[r2SCAN+rVV10] ScNbNi2Sn2 (R3m), (0001) surface, no spin (remark: may be polar): surface energy = 1.85 J/m²
[r2SCAN meta-GGA] vanadium telluride V9Te8 (P1), (010) surface: surface energy = 0.28 J/m²
[r2SCAN+D4] Si2Te3 (P-31m): exfoliation energy = 17.4 meV/Å², exfoliation energy without the dispersion term = 5.67 meV/Å²
[r2SCAN+rVV10] radium tungsten oxide Ra2WO5 (Pnma): volume = 16.0 Å³ per atom
[r2SCAN meta-GGA] intermetallic IrCdIn (Pmmm): net moment = 0.00 μB per atom
[r2SCAN meta-GGA] intermetallic MgAuGa (P-62m): net moment = 0.00 μB per atom
[DD-r2SCANH with spin-orbit coupling] lanthanum zinc arsenide LaZn3As3 (Pnma): calculated band gap = 0.49 eV
[the study of a defect (r2SCAN, against HSE06's band edges, with one trapped carrier's self-interaction removed)] zinc tungsten oxide Zn2WO4 (C2/c), substitutional rhodium on the tungsten site: defect's formation energy in mid-gap, under the growth that favours it = 5.89 eV, defect's formation energy in mid-gap on its cheapest site, under the growth that favours it = 5.89 eV